Simulation summary

Within DFT-LDA, Ag2 Cu1 P1 S4 [No. 39] (remark: doubtful: it includes the strain energy of another functional's geometry) is found to have an E_form of -0.26 eV atom⁻¹.